Calculations on a neutral Mg vacancy in MgSiO3 in R32 (40-atom cell, from the pure elements) with DFT (PBE) yield a formation energy of 7.51 eV. Calculations on an O dopant on a N site (site 4 of 4) in GeSi2N4 in Cc (1 in 16) with DFT (r2SCAN) (remark: doubtful: it includes the strain energy of another functional's geometry) yield a substitution energy of 0.98 eV. As measured, the (110) surface of InSb (F-43m) has an ionisation energy of 4.77 eV (single crystal, (110) face, 300 K, p-type, 5e14 cm-3, photoelectric emission). Calculations on the (110) surface of zinc-blende InSb in F-43m (7.0 Å film) with hybrid DFT (HSE06) yield an ionization energy of 4.97 eV. Calculations on Ir3CoCu2Al6 in Amm2 with DFT (PBEsol) yield a lattice constant a of 5.889 Å, a lattice constant b of 4.182 Å and a lattice constant c of 12.57 Å. With DFT (r2SCAN), we obtain for a thin (11-20)-oriented layer of CrNbC2 (about 7 Å thick (on the ordered crystal's own axes), with Zr for the outermost Cr) (remark: doubtful) a density of states within about 0.2 eV of the Fermi level of 0.487 states/eV per atom. With DFT (PBEsol), we obtain for the (111) surface of Rh2P in Fm-3m (15.8 Å film) a mean distance to the nearest neighbour of 2.364 Å, a distance between the film's outermost nuclei of 14.11 Å and a shortest distance between two atoms of 2.351 Å. With DFT (PBE), we obtain for the (11-20) surface of Zr2RuFeSe2 in R3m (8.4 Å film) (remark: doubtful) a mean distance to the nearest neighbour of 2.471 Å, a distance between the film's outermost nuclei of 6.495 Å and a shortest distance between two atoms of 2.380 Å. With Stillinger-Weber (force field), we obtain for Cd3Hg3S3Te2Se in P31m a shear modulus (Hill average) of 23.64 GPa, a Young's modulus (Hill average) of 61.65 GPa, a highest zone-centre vibration of the computed cell of 349.9 cm⁻¹ and an energy of mixing from CdHgSSe and CdHgSTe in the P3m1 structure of -0.181 meV/atom. Calculations on the (110) surface of Fe3Co2Al in P4/mmm (3.9 Å film) with DFT (PBEsol) yield a density of states within about 0.2 eV of the Fermi level of 0.842 states/eV per atom, a spin polarisation near the Fermi level of -43.31 % and a largest spin moment on one atom of 2.794 μB. With WC, we obtain for Ga3Al2P4As in Cm a calculated smallest direct gap of 1.757 eV. With rVV10, we obtain for P substituting for Se in 2H-WSe2 in P63/mmc (1 in 16) (remark: doubtful: it includes the strain energy of another functional's geometry) a substitution energy of 1.03 eV. Measurements on bulk LiNbO3 (trigonal, R3c) find a band gap of 4.0 eV. Calculations on the (11-20) surface of ferroelectric lithium metaniobate (7.6 Å film) with HSE06@PBE yield a calculated band gap of 4.65 eV. Calculations on a 2D form of ordered WS1.5Se0.5 in Pm (3 layers) with vdW-DF-cx (remark: doubtful) yield an ionization energy of 5.40 eV. With HSE06@PBE, we obtain for a sheet of Sn3Se2S4 in P-1 (1 layer) an ionization energy of 6.99 eV. With PET-MAD-S 1.6 (machine-learned potential), we obtain for the (010) surface of TiGeSi in P21/c (9.8 Å film) a surface energy of 1.78 J/m2. In the lab, Cu (Fm-3m) shows a mean surface energy of 1.67 J/m² (near melting point). Calculations on the (111) surface of Cu in Fm-3m (10.3 Å film) with PW91 yield a surface energy of 1.67 J/m2.